crystal; symmetry; functional; D(E) averaged from about 0.2 eV below to about 0.2 eV above EF [states/eV per atom]
NbIrCo; P63/mmc; TM; 0.773